Simulation summary

crystal  symmetry  case  functional  Cl s-orbital character of the CBM in the freestanding monolayer [%]  relative Cl-p weight at the conduction band edge of the isolated layer [%]  Mg s-orbital character of the CBM in the freestanding monolayer [%]  S s-orbital character of the CBM in the freestanding monolayer [%]  relative S-p weight at the conduction band edge of the isolated layer [%]
Mg2SCl2  P-3m1, #164  orbitals: Cl Mg S  r2SCAN+rVV10  1  7  64  2  0.0